Calculated properties

## amorphous In_5Ga_1Zn_6O_x
r²SCAN results
remark: a learned potential made the glass; not checked against measurements
mean m*e (electron effective mass): 0.204 mₑ

## clean (0001) facet of Ru, reaction Ru(dmbd)(CO)3 → Ru(dmbd)(CO)2* + CO* (Ru(dmbd)(CO)3 = tricarbonyl(2,3-dimethylbutadiene)ruthenium) at a full inhibitor layer of bis(dimethylamino)dimethylsilane (bound by SiMe2(NMe2)2 → SiC6H17N2* + ½ H2; 1.9 per nm²), less one molecule per cell,, A = 1.57 nm², P = 10 Pa
transition-state theory on optB88-vdW//r2SCAN+rVV10 results
remark: not checked against measurements; the product can fall back, so it assumes a further step that takes 1 s; with estimated vibrations
lg(r_net / s⁻¹) per site, competing pathways excluded, T = 150 °C: 1.3
lg(r_net / s⁻¹) per site, competing pathways excluded, T = 250 °C: 1.0
lg(r_net / s⁻¹) per site, competing pathways excluded, T = 350 °C: 0.9

## amorphous InGaZnO_x (In/Ga/Zn molar ratio 1/3/6), Zn atom (bonded to 4 O; 3.30 Å from the defect) at an O vacancy holding two H (charge 0; as two H on metals; the missing O was bonded to 1 Ga and 3 Zn; nearest metals Zn at 2.0 Å, Zn at 2.1 Å, Ga at 2.6 Å, Zn at 2.8 Å and Zn at 3.3 Å)
HSE06 on r2SCAN geometries results
remark: such values missed their lab check; a learned potential made the glass
⁶⁷Zn C_Q: 27.5 MHz

## LaAuSn (P6_3mc), cell and coordinates from the r²SCAN meta-GGA
HSE06 + Boltzmann transport with a constant mean free path results
remark: the same calculation in r2SCAN missed its lab check; its Fermi surface is small, so slight doping could change this greatly
ordinary low-field Hall coefficient RH for B ∥ a at 295 K (negative for electrons): -46.9 ×10⁻¹⁰ m³/C
ordinary Hall coefficient R0 in the low-field limit (T = 295 K, H ∥ c, negative for electrons): 158 ×10⁻¹⁰ m³/C
directional mean of the ordinary Hall coefficient for ωcτ ≪ 1 at 295 K (RH < 0 for electrons): 21.5 ×10⁻¹⁰ m³/C

## gas-phase reaction OCHNCO → NHCO + CO
transition-state theory on r2SCAN-D4//PBE0-D3(BJ) with Lindemann falloff results
remark: the same calculation in ωB97M-V missed its lab check on main-group rates
lg(k/s⁻¹) at 300 °C in 100 Pa of N2: -6.4

## dissociative (e,2e) reaction of gas-phase WFCl3 leading to neutral WCl3 and the F⁺ ion
B2GP-PLYP-D3(BJ)//ωB97X-D3(BJ) results
remark: not checked against measurements
Eth (thermochemical, 0 K): 22.47 eV

## GaAs (F-43m), under a constant hydrostatic pressure of 4 GPa, in tension along [100], other stresses relaxed, stress and strain counted from the hydrostatic state
r²SCAN results
d(Ga–As) of the most stretched bond at tensile strain ε = 12.5%: 2.469 Å
d(Ga–As) of the most stretched bond at tensile strain ε = 15%: 2.484 Å
d(Ga–As) of the most stretched bond at tensile strain ε = 17.5%: 2.501 Å
d(Ga–As) of the most stretched bond at tensile strain ε = 20%: 2.518 Å
d(Ga–As) of the most stretched bond at tensile strain ε = 22.5%: 2.535 Å
d(Ga–As) of the most stretched bond at tensile strain ε = 25%: 2.553 Å

## diamond cubic Si (Fd-3m), Au on Si's site next to B on Si's site, charge 0, spin 1, about C1 symmetry, nucleus: Si with 4 Si at 2.35 to 2.39 Å, 3.6 Å from the atom with the most spin, mean of 2 alike
DD-PBE0 on HSE06 geometries results
remark: the ground state is unsure
spin density integrated over the atom's Voronoi cell: 0.047 electrons